DFT results

AlCu₂Mo (P2/m), on the lattice of TiCu2Al by DFT-LDA (remark: doubtful) -> average Fermi velocity 3.345 10⁵ m/s
cadmium oxide (CdO) (P6₃/mmc) by DFT-LDA -> electronic DOS in a window of about ±0.4 eV centered on the Fermi energy 0.255 states/eV per atom
Rb2Cs2OBr2 (I4/mmm) by HSE06 hybrid DFT -> mean atomic volume 41.7 Å^3/atom
GeHfO₄ (C222₁) by DFT (PBEsol) -> formation enthalpy -2.44 eV atom⁻¹
SnAg₂BaS₂Se₂ (C2) by TM -> me* 0.28 mₑ
aluminum niobate (AlNbO₄) (P2₁/c) by SevenNet-0 (machine-learned potential) (remark: without LO-TO splitting) -> highest-frequency Γ mode without LO–TO splitting 814 cm-1
GaCu₂BTe₄ (I4̄), +0.5% uniaxial strain along [100] by DFT (PBEsol) (remark: doubtful) -> ε(0) 14.4
Ca₂AsPS₆ (R3), -0.5% biaxial strain in the (0001) plane by HSE12 -> theoretical bandgap energy 3.79 eV
TiW₂SiC₄ (P3m1), +2% biaxial strain in the (0001) plane, other dimensions held by HSE06 hybrid DFT (remark: without LO-TO splitting) -> highest-frequency Γ mode without LO–TO splitting 703 cm-1
ZnPtTi (Cmcm), on the lattice of HfPtZn by HSE03 -> theoretical bandgap energy 0.00 eV
arsenic nitride (AsN) (Cm) by HSE06+D3(BJ) -> theoretical bandgap energy 2.30 eV
Al₂B₅N₆P (R3m), -1.5% biaxial strain in the (0001) plane by GFN1-xTB (tight binding) -> mean atomic volume 8.3 Å^3/atom
Ge₂C₃ (C2/m) by GFN1-xTB (tight binding) -> mean atomic volume 11.3 Å^3/atom
ordered In₀.₅Ga₀.₅P₀.₅Sb₀.₅ (P3m1), on the lattice of InGaAsSb by r2SCAN meta-GGA -> mean nearest-neighbor separation 2.613 Å, avg. NN distance at the P site (4 neighbors) 2.584 Å
CdLiNaO₂ (C2/m), +1.5% biaxial strain in the (001) plane by MACE-MPA-0 (machine-learned potential) -> mean atomic volume 14.1 Å^3/atom
ordered BeHg₀.₅Zn₀.₅Se₂ (Cm), +1.8% shear strain between [100] and [010] by DFT (PBEsol) (remark: without LO-TO splitting) -> highest-frequency Γ mode without LO–TO splitting 511 cm-1
Hg₃Cd₄S₆Se (R3m), at 2 GPa by HISS+SOC -> theoretical bandgap energy 0.97 eV
ordered Hg₀.₇₅Zn₀.₂₅Se (I4̄2m) by PET-MAD-S 1.6 (machine-learned potential) -> C44 24.37 GPa, isotropic Poisson ratio (VRH) 0.349, polycrystalline longitudinal sound velocity 3.140 km s⁻¹, polycrystalline shear wave velocity 1.510 km s⁻¹, elastic Debye temperature θD 166.9 K
La₂SrS₂F₄ (I4/mmm), +1% biaxial strain in the (001) plane by evGW@r2SCAN -> theoretical direct band gap 4.531 eV
PbSi3Ge4 (Pm) by LAK (remark: doubtful: it includes the strain energy of another functional's geometry) -> formation enthalpy 0.18 eV atom⁻¹
ordered In₀.₇₅Ga₀.₂₅ (I4/mmm) by DFT-LDA -> formation enthalpy 0.04 eV atom⁻¹
AlPt₃ (Pm3̄m), -1.6% biaxial strain in the (110) plane by CHGNet 0.3.0 (machine-learned potential) -> lowest zone-center optical phonon frequency (negative if imaginary) 31.99 cm-1
CaGe₂Al₂ (P4/nmm) by PET-OMat-S (machine-learned potential) -> formation enthalpy -0.24 eV atom⁻¹
Ru₃Ti (P6₃/mmc) by MACE-MPA-0 (machine-learned potential) -> lowest zone-center optical phonon frequency (negative if imaginary) 50.45 cm-1
ordered ZrAl₀.₅In₀.₅ (Pmmm) by DFT-LDA -> mean atomic volume 19.6 Å^3/atom
ZnBeGeTe₄ (I4̄) by r2SCAN0 -> theoretical direct band gap 2.247 eV
B4P2AsSb (P-4m2) by DFT-LDA -> theoretical bandgap energy 0.62 eV
LiCuF2 (R-3m) by r2SCAN meta-GGA -> mean atomic volume 10.3 Å^3/atom
rhombohedral vanadium sesquioxide, +2% biaxial strain in the (11-20) plane by r2SCAN meta-GGA -> total magnetic moment per atom 0.80 μB per atom
Rb₂CsAs (Fm3̄m) by WC -> me* 0.11 mₑ
InNiPdTi (F4̄3m) by MACE-MPA-0 (machine-learned potential) -> isotropic shear modulus μ (Hill approximation) 24.87 GPa, polycrystalline Young's modulus (Hill) 70.18 GPa, C11 137.7 GPa, C12 128.0 GPa, C44 61.70 GPa, isotropic Poisson ratio (VRH) 0.411
Al₈PdTi₂ (P4/mmm) by SevenNet-0 (machine-learned potential) -> formation enthalpy -0.50 eV atom⁻¹